When a Zr atom (in C9H24N3Zr; bonded to 3 N, and to 2 O of the surface) of the adsorbed product of the step O-H* + Zr(NEtMe)4 → O-Zr(NEtMe)3* + HNEtMe on OH-terminated m-ZrO2(-111) (4.5 bridging OH nm⁻²) (coverage = 0.75/nm2) is calculated with PBEsol ΔSCF on r²SCAN+rVV10 geometries (remark: its lab check passed, but had no case like this; the product may have lower forms; less sure for a transition metal in a compound), the core-level Zr 3d5/2 binding-energy shift (relative to the substrate's own line) is -0.78 eV.